Crystal & Space group & Case & Functional & Result \\
\hline
Sr6LiMgIn4 & No. 12 & ε_[100] = -0.5%, uniaxial & HISS & theoretical bandgap energy 0.00 eV \\
ordered Hf1.5Zr0.5BiAs & No. 156 & - & GGA-PBEsol & elastic tensor component C33 175.8 GPa; elastic tensor component C44 106.0 GPa; Poisson's ratio νH in the Hill approximation 0.281; polycrystalline longitudinal sound velocity 4.115 km s⁻¹; vt (polycrystal) 2.270 km s⁻¹; elastic Debye temperature θD 268.8 K \\